DFT results

When Cr2Ru5 [C2/c, No. 15] is calculated with r²SCAN, the average Bader charge of Cr is 0.78 e and the average Bader charge of Ru is -0.31 e.